Within CCSD(T)//ωB97X-D3(BJ), the gas-phase dissociation BMeCl2 → BMeCl + Cl (remark: not checked against measurements) is found to have a bond dissociation energy at 0 K of 5.18 eV.

the reaction CH3N(CH2)CHCHNCH3* → CH3N(CH)CHCHNCH3* + H* on Co/Si-terminated CoSi(100) was studied in rev-vdW-DF2 (remark: not checked against measurements), where its reaction energy for separately adsorbed reactants and products equals 0.20 eV.

Within LAK on r²SCAN geometries, SnO2 (tetragonal, P42/mnm) with 6.25% Ce occupancy of the Sn site (1.7×10²¹ cm⁻³) (periodic charge-neutral doping, pristine r2SCAN lattice constants, SOC not included) (remark: the same calculation in HSE06 missed its lab check; other states lie between the host-like edges) is found to have a theoretical dopant-induced band-gap change ΔE_g between host-derived band edges of 0.376 eV.

SiCl3CH3* → SiCl2CH3* + Cl* on the Si-terminated Mo3Si(110) surface was studied in harmonic transition-state theory on RPBE//rev-vdW-DF2 (remark: the reactant is unbound in this method, so this means little), where its log10 k_fwd (s⁻¹) at 200 °C equals 4.4, its log10 k_fwd (s⁻¹) at 300 °C equals 5.7 and its log10 k_fwd (s⁻¹) at 400 °C equals 6.6.

Within ωB97M-V//ωB97X-D3(BJ), the gas-phase ion-pair formation e⁻ + C6H5F → Ph⁺ + F⁻ + e⁻ (parent molecule: fluorobenzene) (remark: not checked against measurements) is found to have a thermodynamic energy threshold E_thr at 0 K of 10.26 eV.

NH3* → NH2* + H* on the Si-terminated NiSi2(111) surface was studied in optB88-vdW//rev-vdW-DF2 (remark: not checked against measurements), where its reaction energy for separately adsorbed reactants and products equals -0.37 eV.

Within HSE06-D3(BJ)//r²SCAN+rVV10 with a ωB97M-V cluster correction, the etch step (*O)SiF3 + COF2(g) → *OCOF + SiF4(g) (COF2 breaking the last Si-O back bond; once the site has reacted with 2 HF) on (101)-oriented α-cristobalite SiO2 with 4.9 single surface silanol groups per square nanometer (1.63 nm² supercell) (remark: not checked against measurements) is found to have an energy change on adsorption of the intact reactant (negative if bound) of -0.31 eV, an energy of the separated products relative to the separated reactants of -0.22 eV, an E(adsorbed products) − E(separated reactants) of -0.47 eV and an energy required to desorb the volatile reaction product of 0.25 eV.

Within G0W0@r²SCAN + r²SCAN relaxation energies, B substituting for O (B_O) in monoclinic zirconium(IV) oxide in No. 14 (at the 4e position, surrounded by 3 zirconium and 1 oxygen atoms averaging 2.21 Å away) (remark: the host's gap may be too narrow; not converged with the cell's size; not checked against measurements) is found to have a (3+/+) thermodynamic transition level above the valence band edge of 3.72 eV.

the gas-phase DEA reaction SnHCl2 + e⁻ → SnCl2⁻ + H was studied in PBE0-D3(BJ)//ωB97X-D3(BJ) (remark: not checked against measurements), where its thermodynamic energy threshold E_thr at 0 K equals -0.59 eV.

polar orthorhombic (Pca21) Hf0.5Zr0.5O2 with uncompensated vacancies on 3.12% of the O sites ((001) film at 0% biaxial strain, one quasi-random Hf16Zr16O62 cell, single domain, axis 1 the long one and 3 along the polarization as counted from fluorite) was studied in r²SCAN+rVV10, where its clamped-ion piezoelectric coefficient e33 equals 0.65 C/m2, its e33 (internal-strain contribution) equals -2.49 C/m2 and its C33 (clamped-ion) equals 420 GPa.

Within r²SCAN+rVV10, a shorted metal-ferroelectric-metal structure of Pca2_1 ZrO2(001) with Pd(111) as top and bottom electrodes (8 cation planes thick, fcc Pd strained to fit the film, abrupt single-domain model, polarization counted from cubic fluorite, planes counted from the interface that the polarization points away from) (remark: not checked against measurements; the electrode is strained by up to 5.9%) is found to have a layer-averaged cation Bader charge (cation layer 7) of 2.68 e and a layer-averaged cation Bader charge (cation layer 8) of 2.48 e.

Ru(C2H4)_ads → Ru_ads + C2H4_ads on ruthenium (10-11) was studied in rev-vdW-DF2 (remark: DFT didn't follow the whole path), where its Ru-C bond length in the transition state (breaking bond) equals 2.23 Å, its absolute value of the transition-state imaginary frequency, frozen slab equals 173 cm^-1, its net adsorbate charge at the transition state from Bader analysis equals -0.26 e and its zero-point vibrational energy correction to the forward reaction barrier equals -0.07 eV.

dissociative ionization of gaseous GeH(SiH3) into Ge(SiH3) + H⁺ + 2 e⁻ by electron impact was studied in CCSD(T)//ωB97X-D3(BJ) (remark: not checked against measurements), where its thermodynamic energy threshold E_thr at 0 K equals 16.50 eV.

the reaction CC(O)O* → CO2* + C* on Rh(211) was studied in optB88-vdW//rev-vdW-DF2 (remark: the same calculation in rev-vdW-DF2 missed its lab check), where its E_a from the adsorbed reactant equals 0.89 eV.

the gas-phase dissociation AlHI2⁺ → AlHI⁺ + I was studied in ωB97M-V//ωB97X-D3(BJ) (remark: not checked against measurements), where its dissociation energy D_0 equals 1.13 eV.

Within RPBE//rev-vdW-DF2, RhH on Al/Rh-terminated RhAl(110) (remark: the same calculation in rev-vdW-DF2 missed its lab check) is found to have a formation energy referenced to solid rhodium and H2 gas of 0.40 eV.

An H atom (neighbours Zn at 1.76 Å (which has 4 O), Zn at 1.89 Å (4 O); nearest O at 2.27 and 2.30 Å) with the most spin in its sphere at interstitial H (charge 0; as H on metal; nearest metals Zn at 1.8 Å, Zn at 1.9 Å, Ga at 2.5 Å, Ga at 3.2 Å and Zn at 3.5 Å) in amorphous Ga-Zn-O with Ga:Zn = 1:1 was studied in HSE06 on r²SCAN geometries (remark: a learned potential made the glass; the structure isn't a minimum in HSE06; this form is never the stable one in HSE06), where its ¹H isotropic hyperfine parameter a equals 920 MHz, its weakest principal hyperfine coupling to the hydrogen-1 nucleus equals 917 MHz, its principal value of A(¹H) with the second-largest magnitude equals 921 MHz and its largest-magnitude principal value of the ¹H hyperfine tensor equals 923 MHz.

One HF molecule in amorphous Si44N62H26 (a model of SiN:H at 20 at.% H concentration) (at the limiting constriction of one model cell, a ring with 7 Si and 7 N, centered 0.88 Å from the closest atom of the gas-free glass, tightest contact H–H at 1.09 Å) was studied in r²SCAN on r²SCAN+rVV10 geometries (remark: not checked against measurements; the glass is a bond-switching model; for the intact gas, which may also react with the glass), where its permeation barrier (highest point on the lowest-barrier path through the glass, relative to the free gas) equals 2.35 eV and its energy barrier for diffusion along the easiest path through the glass (highest point minus lowest-energy site) equals 3.12 eV.

Within r²SCAN+rVV10, a free-standing (110) film of 8 cation layers cut from polar orthorhombic (Pca21) HfO2 (polar axis c, bare) (remark: not checked against measurements) is found to have a mean interplanar spacing of cation planes 1 and 2 over both film surfaces, indexed from each surface inwards of 1.296 Å, a mean interplanar spacing of cation planes 2 and 3 over both film surfaces, indexed from each surface inwards of 2.208 Å, a mean interplanar spacing of cation planes 3 and 4 over both film surfaces, indexed from each surface inwards of 1.482 Å and a mean interplanar spacing of cation planes 4 and 5 over both film surfaces, indexed from each surface inwards of 2.115 Å.

iPrOH adsorbed on a free sheet of graphene (molecular adsorption, coverage 0.77 nm⁻²) was studied in r²SCAN+rVV10, where its deformation energy of the substrate equals 0.00 eV, its adsorbate preparation energy equals 0.00 eV, its adsorbate-slab interaction energy, excluding deformation energies equals -0.32 eV and its E_ads,nl (nonlocal dispersion part of the adsorption energy) equals -0.21 eV.

Within HSE06 (partly with r²SCAN force constants) + T-matrix and Boltzmann transport, Y substituting for Ga (Y_Ga) in hexagonal gallium mononitride (neutral charge state, defect density 1×10²⁰ cm⁻³) (remark: the same calculation in r2SCAN missed its lab check; from a small supercell, whose images affect the defect strongly) is found to have a κ_L (⊥ c, 300 K) of 129 W/(m K) and a phonon thermal conductivity parallel to the c-axis at T = 300 K of 119 W/(m K).

the second transition state in the aqueous cleavage of the Zn-O bond of Zn(OH)(H2O)2-OIn(OH)2(H2O) (a cluster model of an oxide of In, Ga, Zn or Sn, such as IGZO or ITO) by HF (3 further explicit waters, etchant at 1 mol/L, a path on which the metal first binds the new group; at this point: Zn-O breaks) was studied in ωB97M-V/SMD//B3LYP-D4, where its charge of the central Zn in Knizia's intrinsic atomic orbital scheme equals 1.58 e and its IAO charge on the leaving O equals -0.94 e.

A free-standing 0.42 nm diameter [110] nanowire of NbP in I41md (4 atoms per repeat, as Nb2P2, 300 K, current along the wire) was studied in r2SCAN meta-GGA (remark: not checked against measurements; the relaxation wasn't fully converged; magnetic here, unlike the bulk, perhaps spuriously), where its ballistic conductance at -0.2 eV relative to the Fermi level equals 1.49 G₀, its ballistic conductance at -0.1 eV relative to the Fermi level equals 1.50 G₀, its ballistic conductance at +0.1 eV relative to the Fermi level equals 1.53 G₀ and its ballistic conductance at +0.2 eV relative to the Fermi level equals 1.99 G₀.

Within PBE0-D3(BJ)//ωB97X-D3(BJ), the gas-phase dissociative electron attachment e⁻ + Mo(Me-amd) → Mo⁻ + Me-amd (Me-amd: N,N'-dimethylacetamidinato) (remark: not checked against measurements) is found to have a thermodynamic energy threshold E_thr at 0 K of 2.21 eV.

gaseous GaO⁺ (cation of: gallium monoxide) was studied in ωB97M-V//ωB97X-D3(BJ), where its multiplicity of the most stable spin state equals 3.

CHC adsorbed on Si-terminated TaSi2(10-12) was studied in rev-vdW-DF2, where its net QTAIM charge on the adsorbate equals -2.35 e, its ΔΦ (after minus before adsorption) at one adsorbate per 1.53 nm² equals -0.08 eV and its highest harmonic wavenumber of the adsorbate equals 2995 cm^-1.

w-AlN:Y with Y at 41.7% of cation sites (zero stress, single Al28Y20N48 SQS, homogeneous polarization switching via the nonpolar h-BN-like phase) was studied in r²SCAN+rVV10 (remark: this method missed its lab check; real films switch at far lower fields), where its forward intrinsic coercive field (maximum-slope estimate from the switching path) equals 15.7 MV/cm and its ideal coercive field from the steepest point of the switching energy profile, backward equals 18.9 MV/cm.

Within r2SCAN meta-GGA, the recoil ejection of Se from the surface of 1L-MoSe2 (primary knock-on atom Se in the topmost position, 3 Se–Mo bonds to the slab, directed along the normal toward vacuum, 1.51 nm² cell, 0 K) is found to have a mean length of its Se-Mo bonds to the surface (before the kick) of 2.53 Å, a QTAIM charge of the kicked Se atom prior to the kick of -0.46 e and an average QTAIM charge of the Mo atoms directly bonded to it before the impulse of 0.91 e.

tetragonal Ni2 Si2 Zr1 in No. 139 (Fuchs–Sondheimer p = 0, no grain-boundary scattering, averaged over orientations) was studied in r²SCAN + a Boltzmann size-effect model (remark: not checked against measurements; its bulk resistivity comes from a calculation that missed its lab check), where its 295 K resistivity of a 5 nm-thick film equals 23.6 μΩ-cm, its 295 K resistivity of a 10 nm-thick film equals 18.5 μΩ-cm, its 295 K resistivity of a 20 nm-thick film equals 15.9 μΩ-cm and its 295 K resistivity of a 50 nm-thick film equals 14.3 μΩ-cm.

Within ωB97M-V//ωB97X-D3(BJ), gaseous GaMe2(NC4H8) (name: dimethyl(pyrrolidino)gallium) (remark: the ion is at best metastable) is found to have a root-mean-square (RMS) radius of the orbital occupied by the extra electron in the geometry-optimized anion of 2.5 Å.

One impact of a neutral 25 eV Cl atom on clean Mo(110) (perpendicular impact on a slab at 0 K, lateral offsets of 0.87 Å from an uppermost Mo and 0.84 Å from Mo lying 2.1 Å below the top, depth positive below the highest host atom) was studied in r²SCAN molecular dynamics (remark: one trajectory, not a mean), where its substrate kinetic energy E_k at 32.2 fs equals 11.20 eV, its substrate kinetic energy E_k at 42.2 fs equals 11.78 eV, its substrate kinetic energy E_k at 51 fs equals 11.14 eV, its substrate kinetic energy E_k at 59.6 fs equals 10.52 eV, its substrate kinetic energy E_k at 68.5 fs equals 8.41 eV and its substrate kinetic energy E_k at 113.3 fs equals 4.36 eV.

Within r2SCAN meta-GGA, slip by 1/3[2-1-10] on the (01-12) plane in rhombohedral gallium sesquioxide in No. 167 (glide plane in the 1.43 Å interlayer gap) is found to have a Burgers vector magnitude of the slip of 4.986 Å.